Computed values

Calculations on the P_C defect in Ti2CN in R-3m, no. 166 (1 out of 7) with LDA yield a substitutional energy of 1.61 eV.

With PBEsol, we obtain for the Sb_Si defect in ordered Ge1.5Si1.5N4 in P-6, no. 174 (1 out of 6) a substitutional energy of 6.27 eV.

With PBEsol, we obtain for P substituting for Se (site 3 of 5) in TeSe5 in P1 (1 in 25) a substitutional energy of 0.55 eV.

With r2SCAN, we obtain for the Al_Mg defect in dimagnesium silicide in Fm-3m, no. 225 (1 out of 32) (remark: doubtful) a substitutional energy of 0.90 eV.

With LDA, we obtain for the Si_N defect (site 3 of 8) in Ga3V3N8 in Pm, no. 6 (1 out of 16) (remark: doubtful: it includes the strain energy of another functional's geometry) a substitutional energy of 1.95 eV.

With PBE, we obtain for As substituting for C in C in Fd-3m (1 in 54) a substitutional energy of 10.10 eV.

With PBEsol, we obtain for the Mg_Li defect in lithium zinc nitride in F-43m, no. 216 (1 out of 16) a substitutional energy of 1.29 eV.

With PET-MAD-S 1.6 (machine-learned potential), we obtain for the Sb_P defect (site 2 of 2) in Ti2P in P31m, no. 157 (1 out of 9) a substitutional energy of 2.02 eV.

With LDA, we obtain for the P_Se defect (next to 1 Hg and 3 Mg) in ordered Mg0.5Hg0.5Se in R3m, no. 160 (1 out of 14) (remark: doubtful: it includes the strain energy of another functional's geometry) a substitutional energy of 2.25 eV.

Calculations on Cl substituting for O in MgO in R-3m (under -2.4% of biaxial strain in the (111) plane, 1 in 16) with PBE yield a substitutional energy of 8.46 eV.

Calculations on Cr substituting for Mn in Sc2MnSe4 in I41/amd (1 in 4) with LDA (remark: doubtful: it includes the strain energy of another functional's geometry) yield a substitutional energy of 0.66 eV.

Calculations on the Al_Hg defect in ordered Mg0.5Hg0.5S in R3m, no. 160 (biaxially strained by +1.5% in the (0001) plane ({111} in cubic notation), substituted fraction 1/7) with LDA yield a substitutional energy of -1.54 eV.

Calculations on the B_Si defect in PbSiGe2 in P-4m2, no. 115 (1 out of 8) with r2SCAN (remark: doubtful: it includes the strain energy of another functional's geometry) yield a substitutional energy of 1.06 eV.

With PBEsol, we obtain for the Zn_Pt defect (site 3 of 4) in NbMoPt4Si6 in Pm, no. 6 (1 out of 8) a substitutional energy of 1.75 eV.

With PET-OMat-S (machine-learned potential), we obtain for the Sr_Ba defect in Ba2ZrRuO6 in P4/mmm, no. 123 (1 out of 8) a substitutional energy of -0.01 eV.

Calculations on S substituting for N (site 2 of 2) in ScAl5N6 in C2/m (1 in 18) with r2SCAN yield a substitutional energy of 5.36 eV.